1. initially bare Ag(100), after adsorbing 9.0 O per nm², 1.33 nm² cell: r2SCAN+rVV10 (remark: a rebuilt layer, which a real surface needn't reach; this method missed its lab check on level shifts) vacuum level relative to the Fermi level 5.41 eV, shift in work function (ΔΦ) caused by the surface modification 1.13 eV
2. H-covered Ir(111) at a coverage of 11.8 H atoms/nm², starting from the clean surface, cell area 0.76 nm²: RPBE//r2SCAN+rVV10 (remark: r2SCAN+rVV10 missed its lab check on level shifts) vacuum level relative to the Fermi level 5.29 eV, shift in work function (ΔΦ) caused by the surface modification -0.07 eV